Calculated properties

Al3PAsSb in P3m1, No. 156 by LDA -> second-order elastic constant C33 139.8 GPa, second-order elastic constant C44 32.41 GPa, ν_VRH 0.274, Vickers hardness HV from an empirical formula 5.662 GPa, polycrystalline longitudinal elastic wave velocity vl 5.771 km s⁻¹, transverse acoustic velocity vT in polycrystalline form 3.221 km s⁻¹
ordered W0.25Mo0.75Se2 in P-6m2, No. 187 by rVV10 -> second-order elastic constant C33 55.19 GPa, second-order elastic constant C44 13.93 GPa, ν_VRH 0.239
wurtzite cadmium selenide in P6_3mc, No. 186 by RPBE -> second-order elastic constant C33 68.04 GPa, second-order elastic constant C44 12.83 GPa; vs experimental value: C33 84.3 GPa (hexagonal, single crystal, 298 K), C44 13 GPa (hexagonal, 298 K, ultrasound)
Cd4TeSe2S in P-42m, No. 111 by r2SCAN -> second-order elastic constant C33 62.66 GPa, second-order elastic constant C44 21.71 GPa, ν_VRH 0.366, polycrystalline longitudinal elastic wave velocity vl 3.612 km s⁻¹, transverse acoustic velocity vT in polycrystalline form 1.662 km s⁻¹, θD from the mean sound velocity 180.4 K
GeSb2S4 in R3m, No. 160 by rVV10 -> second-order elastic constant C33 42.88 GPa, second-order elastic constant C44 24.68 GPa, ν_VRH 0.256
Ga3Al3As5Sb in P3m1 by r2SCAN -> second-order elastic constant C33 145.9 GPa, second-order elastic constant C44 38.52 GPa, ν_VRH 0.242, Vickers hardness HV from an empirical formula 6.598 GPa, polycrystalline longitudinal elastic wave velocity vl 5.298 km s⁻¹, transverse acoustic velocity vT in polycrystalline form 3.090 km s⁻¹
chalcopyrite AIS in I-42d, No. 122 by PBE -> second-order elastic constant C33 64.35 GPa, second-order elastic constant C44 22.80 GPa, ν_VRH 0.361, polycrystalline longitudinal elastic wave velocity vl 3.953 km s⁻¹, transverse acoustic velocity vT in polycrystalline form 1.845 km s⁻¹, θD from the mean sound velocity 210.8 K; vs experimental value: Debye temperature 201 K (chalcopyrite)
tungsten disulphide in P-3m1, No. 164 by LDA -> second-order elastic constant C33 58.87 GPa, second-order elastic constant C44 27.25 GPa
InBP2 in P-4m2, No. 115 by PBE -> second-order elastic constant C33 190.7 GPa, second-order elastic constant C44 66.06 GPa, ν_VRH 0.251, Vickers hardness HV from an empirical formula 8.279 GPa, polycrystalline longitudinal elastic wave velocity vl 6.199 km s⁻¹, transverse acoustic velocity vT in polycrystalline form 3.576 km s⁻¹
ScSbSe2Te in R3m, No. 160 by PBE+D3(BJ) -> second-order elastic constant C33 68.28 GPa, second-order elastic constant C44 27.14 GPa, ν_VRH 0.238
AlSc2InN4 in P4/mmm, No. 123 by PBEsol -> second-order elastic constant C33 347.9 GPa, second-order elastic constant C44 157.7 GPa, hole eff. mass (directional harmonic avg.) 0.509 m_e
ordered PbS0.5Se0.5 in R-3m, No. 166 by PBEsol -> second-order elastic constant C33 81.17 GPa, second-order elastic constant C44 49.22 GPa, ν_VRH 0.266, polycrystalline longitudinal elastic wave velocity vl 3.495 km s⁻¹, transverse acoustic velocity vT in polycrystalline form 1.973 km s⁻¹, θD from the mean sound velocity 217.7 K
HfO2 in P42/nmc by PBEsol -> second-order elastic constant C33 341.4 GPa, second-order elastic constant C44 30.20 GPa, ν_VRH 0.333; vs experimental value: HfO2 (phase not stated): Poisson's ratio 0.2
wurtzite GaAs in P63mc by AM05 -> second-order elastic constant C33 148.3 GPa, second-order elastic constant C44 34.71 GPa, ν_VRH 0.237, Vickers hardness HV from an empirical formula 6.363 GPa, polycrystalline longitudinal elastic wave velocity vl 4.872 km s⁻¹, transverse acoustic velocity vT in polycrystalline form 2.859 km s⁻¹; vs experimental value: GaAs (F-43m): Poisson's ratio 0.24, microindentation hardness 7.5 GPa, longitudinal speed of sound 5.24 km/s, transverse speed of sound 3.35 km/s (single crystal, 300 K, piezoelectrically active shear mode)
magnesium tin nitride in P3m1, No. 156, constrained to the MgGeN2 lattice by PBE -> second-order elastic constant C33 316.3 GPa, second-order elastic constant C44 29.83 GPa, ν_VRH 0.396, polycrystalline longitudinal elastic wave velocity vl 7.014 km s⁻¹, transverse acoustic velocity vT in polycrystalline form 2.909 km s⁻¹, θD from the mean sound velocity 424.1 K
CdZn5STe5 in P3m1 by PBEsol -> second-order elastic constant C33 101.2 GPa, second-order elastic constant C44 17.56 GPa, ν_VRH 0.316, polycrystalline longitudinal elastic wave velocity vl 3.739 km s⁻¹, transverse acoustic velocity vT in polycrystalline form 1.938 km s⁻¹, θD from the mean sound velocity 214.3 K